trigonal AsGa4In2N5 in P3, neutral In self-interstitial (In_i), 36 atoms per supercell
functional: r2SCAN
maximum host-atom displacement: 0.812 angstrom

tetragonal InPt2ScSr in I-4m2, Cd at the In position (Cd_In), 1/5 substitution
functional: PBEsol
substitutional energy: 0.48 eV

cubic AlAuTi in F-43m, Pb at the Al position (Pb_Al), 1/8 substitution
functional: r²SCAN+rVV10
substitutional energy: 1.48 eV

L10 RhV(101) slab, 6.5 Å thick film
functional: MS-B86bl
electronic density of states near the Fermi level (within about 0.2 eV): 1.138 states/eV per atom

orthorhombic HgSe (mercury(II) selenide) in Pmmn
functional: PBEsol
a: 4.338 angstrom
b: 13.58 angstrom
lattice constant c: 6.414 angstrom
crystal density: 7.372 g/cc
avg. NN distance r_NN: 2.624 angstrom
smallest interatomic separation: 2.606 angstrom
measured: HgSe (zincblende, F-43m): density = 8.27 g/cm³

tetragonal AlBaFGe in P4/nmm
functional: r²SCAN+rVV10
calculated energy gap between occupied and unoccupied states: 0.000 eV

tetragonal B2Co2Nd in I4/mmm
functional: PBEsol+DMFT
largest screened d-shell local moment in the paramagnetic phase: 0.029 Bohr magnetons
largest instantaneous d-electron local moment: 1.411 Bohr magnetons
m*/m_band: 1.146

MgTlY, (10-10) slab, ca. 13 Å thick, outermost thallium exchanged for aluminum
functional: PBEsol
electronic density of states near the Fermi level (within about 0.2 eV): 0.755 states/eV per atom

Ca4Mg6ZnIn3 in P1
functional: r2SCAN
ΔE_f: -0.27 eV atom⁻¹

monoclinic Pt3Se8Ti in P2/m
functional: LDA
calculated energy band gap: 0.00 eV

Mg4Au2Sn in R-3m, Pb substituting for Sn, 1 in 4
functional: r2SCAN
substitutional energy: 0.13 eV

orthorhombic MoW2 in Cmcm
functional: vdW-DF2
electronic density of states near the Fermi level (within about 0.2 eV): 0.518 states/eV per atom

trigonal La2PdPt3Sn2 in P3m1
functional: r2SCAN
cell volume per atom: 22.2 Å³/atom

orthorhombic AuScY2(010) slab in Imm2, 7.6 Å thick film
functional: PET-OMAD-S (machine-learned potential)
E_surf: 0.89 J/m2

trigonal Hf2S10TiV2 in P-3m1, Nb at the vanadium position (Nb_V), 1/6 substitution
functional: r²SCAN+rVV10
a: 3.475 angstrom
lattice constant c: 28.79 angstrom
avg. dopant–NN distance (6 neighbors): 2.469 angstrom
volume change per atom: 1.214 %

orthorhombic ordered W0.75Mo0.25Ru3 in Pmm2, neutral missing W atom (v_W) (site 3 of 3), relative to the pure elements, supercell of 32 atoms
functional: r2SCAN
E_form: 3.32 eV